- CaZrO₃ (R3̄, #148): LDA (remark: doubtful: it includes the strain energy of another functional's geometry) formation energy -3.78 eV/atom; vs experiment: CaZrO3 (perovskite, Pnma): formation enthalpy -1766.9 kJ/mol (298.15 K)
- Hf₂Rh₆C (Fm3̄m, #225): OFR2 (remark: doubtful: it includes the strain energy of another functional's geometry) formation energy -0.74 eV/atom
- ZrPtGeSi (Pmn2₁, #31): HSE06 formation energy -0.72 eV/atom
- HfZr₃Hg₂ (P4mm, #99): HSE06 formation energy -0.23 eV/atom
- TlGaS₂ (I4/mcm, #140): PET-OMAD-S (machine-learned potential) formation energy -0.57 eV/atom
- HfCu₃SeS₃ (R3m, #160): PBEsol formation energy -0.59 eV/atom
- fluorite-type AuIn₂: LDA formation energy -0.27 eV/atom; vs experiment: formation enthalpy -18 kcal/mol, or -0.26 eV/atom (298.15 K)
- HfV₃N₂ (Amm2, #38): SevenNet-l3i5 (machine-learned potential) formation energy -0.98 eV/atom
- CaAgGa2Si (Imm2): AM05 (remark: doubtful: it includes the strain energy of another functional's geometry) formation energy -0.37 eV/atom
- ScZr₃N₄ (Cmmm, #65): OFR2 formation energy -2.06 eV/atom
- Ni₂SnSb (R3̄m, #166): HSE06 (remark: doubtful: it relaxed to a cell whose proportions differ from the given one's by over 8%) formation energy 0.02 eV/atom
- CsYBiH (P3m1, #156): r2SCAN formation energy -0.61 eV/atom
- Hg₂Cu₃S₅ (R3m, #160): r2SCAN+D4 formation energy -0.23 eV/atom
- In₃GaP₃As (Cm, #8): MACE-MPA-0 (machine-learned potential) formation energy -0.26 eV/atom
- KMg2Cd2As3 (R-3m): r2SCAN formation energy -0.60 eV/atom
- Co₄Ni₅PtCu₂ (I4/mmm, #139): r2SCAN formation energy -0.03 eV/atom
- Pt₅Rh (P6̄2m, #189): HSE06 formation energy 0.05 eV/atom
- HfZr₃Ta₂Nb₂Ge₄ (C2, #5): r2SCAN formation energy -0.73 eV/atom
- Ca5S4Se (C2/m): r2SCAN formation energy -2.44 eV/atom
- Rb₃SeF (Pm3̄m, #221): PBEsol+D3 formation energy -1.93 eV/atom
- InGaSSe (Pm, #6): rVV10 formation energy -0.57 eV/atom
- Ga₂Al₃Se₈ (C2/m, #12): LDA formation energy -0.72 eV/atom
- ZnCd₃SeS₂Te (Cm, #8): r2SCAN+D3(BJ)-ATM formation energy -0.71 eV/atom
- Hf₂CrPd (Fm3̄m, #225): HSE06 formation energy -0.03 eV/atom